{"formula": "YV3O9", "sg": "C2221", "xc": "DD-r²SCANH with spin-orbit coupling", "lowest direct band-to-band transition energy minus band gap in DD-r2SCANH [eV]": 0.14}
{"formula": "ilmenite-type ZnSnO3", "sg": "R-3", "xc": "DD-r²SCANH with spin-orbit coupling", "lowest direct band-to-band transition energy minus band gap in DD-r2SCANH [eV]": 0.07}
{"formula": "KBaPS4", "sg": "Pnma", "xc": "DD-r²SCANH with spin-orbit coupling", "lowest direct band-to-band transition energy minus band gap in DD-r2SCANH [eV]": 0.00}
{"formula": "titanium(IV) carbonate (Ti(CO3)2)", "sg": "P2_1/c", "xc": "DD-r²SCANH", "lowest direct band-to-band transition energy minus band gap in DD-r2SCANH [eV]": 0.06}